First-principles data

## Hf2S3Te (Pm), sheet, 2 ML
rev-vdW-DF2 results
N(E) within ~0.2 eV of E_F: 0.105 states/eV per atom

## Ga2In2PSb3 (11-20) surface (P3m1), 6.5 Å thick film
r2SCAN+D3(BJ)-ATM results
theoretical lowest direct bandgap: 0.855 eV

## Zr3YN4 (Cmmm), neutral Zr-site vacancy (site 1 of 2), supercell of 32 atoms
r2SCAN meta-GGA results
average outward relaxation of the first-neighbor shell around the defect: 0.108 angstrom
displacement d_max of the most displaced host atom: 0.135 angstrom

## GaCo4Ge3 (R3)
DFT (PBEsol) results
lattice constant a: 6.433 angstrom
cell parameter along the c axis: 7.987 angstrom

## fcc nickel (1 1 1) surface, 12.0 Å thick film
DFT (PBEsol) results
N(E) within ~0.2 eV of E_F: 1.774 states/eV per atom
spin polarization ratio near the Fermi energy: -80.89 %
largest on-site spin moment: 0.680 Bohr magnetons

## Cu2RbCsF6 (I422)
PET-MAD-S 1.6 (machine-learned potential) results
heat of formation: -2.32 eV atom⁻¹

## Ni2Mn (I4_1/amd)
DFT (PBEsol) results
bulk modulus B_0: 192 GPa

## PtPd9Sn2 (P4/mmm), Bi substituting for Sn, 1 in 4
vdW-DF-cx results
remark: doubtful: it includes the strain energy of another functional's geometry
energy of substitution: 1.20 eV

## MoIr3 (P63/mmc), Cu substituting for Ir, 1 in 18
r2SCAN+rVV10 results
remark: doubtful: it includes the strain energy of another functional's geometry
energy of substitution: 1.08 eV

## Ga2AuPt2 (P4/mbm)
DFT (PBEsol) results
lowest zone-centre optic mode frequency (negative when imaginary): 11.74 cm-1

## TiGeSe4 (I4_1/a)
PET-MAD-S 1.6 (machine-learned potential) results
C44: 17.49 GPa
maximum zone-centre phonon frequency ω_max of the modelled cell: 252.1 cm-1
Poisson's ratio (Voigt–Reuss–Hill average): 0.362
aggregate compressional wave velocity V_P: 4.611 km s⁻¹
v_t (polycrystal): 2.143 km s⁻¹
Debye temperature from elastic wave velocities: 258.2 K

## SnW2TaS8, neutral S-site vacancy (next to 2 Sn and 1 W) in a sheet, supercell of 36 atoms
r2SCAN meta-GGA results
remark: doubtful
work function φ: 5.53 eV

## VTi9Si6 (P312), neutral interstitial O, supercell of 32 atoms
OFR2 results
N(E) within ~0.4 eV of E_F: 0.630 states/eV per atom

## Ni2Co7Fe (P3m1), Zn-on-Co substitution (site 3 of 7), x_Zn = 14.3%
MGGAC results
remark: doubtful
net spin magnetization integrated over the cell: 14.46 Bohr magnetons

## Cu3AlTe4 (I-42m)
r2SCAN+SOC results
N(E) within ~0.4 eV of E_F: 0.540 states/eV per atom

## V2ScB6 (10-10) surface (P6/mmm), 4.5 Å thick film
MVS results
N(E) within ~0.2 eV of E_F: 0.531 states/eV per atom